First-principles data

compound  space group  functional  result
V12AlSb3  Pmmm, No. 47  DFT (r2SCAN)  unscreened plasma frequency 2.32 eV; rms band velocity at the Fermi level 1.85 ×10⁵ m/s; product of electrical resistivity ρ and carrier mean free path λ 18.6 ×10⁻¹⁶ Ω m²; minimum plasma frequency 2.15 eV; ω_p,max 2.49 eV; product of bulk resistivity and mean free path (ρ_0λ) along the optimal axis 16.9 ×10⁻¹⁶ Ω m²
Ba2Ag7In12  P-6, No. 174  DFT (r2SCAN)  unscreened plasma frequency 3.69 eV; rms band velocity at the Fermi level 5.83 ×10⁵ m/s; product of electrical resistivity ρ and carrier mean free path λ 22.3 ×10⁻¹⁶ Ω m²; minimum plasma frequency 3.27 eV; ω_p,max 4.42 eV; product of bulk resistivity and mean free path (ρ_0λ) along the optimal axis 15.9 ×10⁻¹⁶ Ω m²
antiperovskite tetrairon mononitride  -  DFT (r2SCAN)  unscreened plasma frequency 3.20 eV; rms band velocity at the Fermi level 3.03 ×10⁵ m/s; product of electrical resistivity ρ and carrier mean free path λ 17.2 ×10⁻¹⁶ Ω m²; spin polarization of the current 29 %
Ti4Rh4Pt5  I4/m  DFT (r2SCAN)  unscreened plasma frequency 2.85 eV; rms band velocity at the Fermi level 3.04 ×10⁵ m/s; product of electrical resistivity ρ and carrier mean free path λ 19.6 ×10⁻¹⁶ Ω m²; minimum plasma frequency 2.70 eV; ω_p,max 3.13 eV; product of bulk resistivity and mean free path (ρ_0λ) along the optimal axis 17.5 ×10⁻¹⁶ Ω m²